DFT results

rev-vdW-DF2 run on WSSe bilayer halfway between AbA BcB and AbA CaC stacking, lower layer Se-W-S and upper layer S-W-Se from the bottom, in-plane lattice strained +2% along both axes, site letters run upward, cations lowercase and anions uppercase (remark: not checked against measurements; sensitive to the choice of valence shells) finished: relative energy with respect to AbA BcB stacking = 17.96 meV per unit cell, interlayer distance between facing atomic planes = 3.098 Å